Computed values

We ran DFT-PBEsol on Al1 Ga2 N3 in P3m1 (P3m1-type order, 33% pairs of dissimilar atoms) and found that its energy relative to the P63mc order is -0.026 meV/atom. When ordered ZnS0.5Se0.5 in P3m1 (P3m1-type order, 25% pairs of dissimilar atoms) is calculated with PET-OMat-S (machine-learned potential), the energy relative to the P63mc order is -0.241 meV/atom. We ran DFT-PBE on C2 Si1 Ta1 in P3m1 (P3m1-type order, 38% pairs of dissimilar atoms) (remark: doubtful: it includes the strain energy of another functional's geometry) and found that its energy relative to the P63mc order is -43.33 meV/atom. We ran DFT-PBEsol on C2 Pb1 Si1 in P3m1 (P3m1-type order, 38% pairs of dissimilar atoms) (remark: doubtful: it includes the strain energy of another functional's geometry) and found that its energy relative to the P63mc order is 14.62 meV/atom. We ran DFT-PBEsol on ordered Mg0.5Cd0.5Se in P3m1 (P3m1-type order, 38% pairs of dissimilar atoms) (remark: doubtful: it includes the strain energy of another functional's geometry) and found that its energy relative to the P63mc order is 1.777 meV/atom. When C2 Si1 Zr1 in P3m1 (P3m1-type order, 25% pairs of dissimilar atoms) is calculated with DFT-PBE, the energy relative to the P63mc order is -38.83 meV/atom. We ran MACE-MPA-0 (machine-learned potential) on C2 In1 Nb1 in P3m1 (P3m1-type order, 25% pairs of dissimilar atoms) and found that its energy relative to the P63mc order is 19.11 meV/atom. When As1 Br1 W1 in P-6m2 is calculated with MACE-MPA-0 (machine-learned potential) (remark: doubtful: it includes the strain energy of another functional's geometry), the energy relative to the P63mc order is 16.17 meV/atom.